{"formula": "Al8 C3 N4", "sg": "#166", "case": "Br_C defect (4-fold site), site fraction 1/9", "xc": "r2SCAN+D3(BJ)", "density of states within about 0.4 eV of the Fermi level [states/eV per atom]": 0.136}
{"formula": "La3Ru2Zn9", "sg": "C2/m", "xc": "DFT-HSE06", "density of states within about 0.4 eV of the Fermi level [states/eV per atom]": 0.515}
{"formula": "LaIrSiN", "sg": "P4/nmm", "case": "O substituting for N, 1 in 8", "xc": "HSE12s+SOC", "density of states within about 0.4 eV of the Fermi level [states/eV per atom]": 0.233}
{"formula": "As1 Au1 C2 Mn4", "sg": "#187", "case": "V_C⁰ defect, cell size N_atoms = 32", "xc": "DFT-r2SCAN", "density of states within about 0.4 eV of the Fermi level [states/eV per atom]": 0.439, "spin polarisation near the Fermi level [%]": -25.08, "net spin moment of the cell [μB]": 42.83, "largest spin moment on one atom [μB]": 3.207}